Calculated properties

DFT (r2SCAN) gives the (11-20) surface of CsBr3 (R-3m) (9.6 Å film) a γ_surf of 0.1 J/m^2.
hybrid DFT (HSE06) predicts that Se at the P position in LaNiP (P6_3/mmc, hexagonal) (substituted fraction x = 1/12) has a N(E) within ~0.4 eV of EF of 0.343 states/eV per atom.
hybrid DFT (HSE06) predicts that the (11-20) face of SrMgZn2Ge2 (P-3m1, trigonal) (4.3 Å slab) (remark: doubtful: it includes the strain energy of another functional's geometry) has a γ_surf of 0.7 J/m^2.
hybrid DFT (HSE06) predicts that a neutral Li interstitial in Li2MgRuO4 (P2/m) (32-atom cell) has a theoretical electronic gap between occupied and empty levels of 1.664 eV, a total spin magnetic moment of the cell of 7 μ_B and a max. atomic spin moment ms of 1.304 μ_B.
DFT (PBEsol) gives the (110) surface of Ba2Ir3O8 (C2/m) (16.7 Å film) a N(E) within ~0.2 eV of EF of 0.538 states/eV per atom.
hybrid DFT (HSE06) gives a neutral vacant Cr site in Cs2NaCrF6 (Fm-3m, cubic) (40 atoms per supercell) (remark: doubtful) a theoretical maximum gap around the Fermi energy of 1.704 eV.
rVV10 predicts that a neutral vacant Al site (next to 4 S) in AlPS2Se2 (P222, orthorhombic) (24-atom host supercell, chemical potentials taken from the elemental phases) has a formation energy E_f of 4.6 eV.
hybrid DFT (HSE06) gives Mg2Cd2S3Se (Pmmm, orthorhombic) a volume of 20 Å3/atom.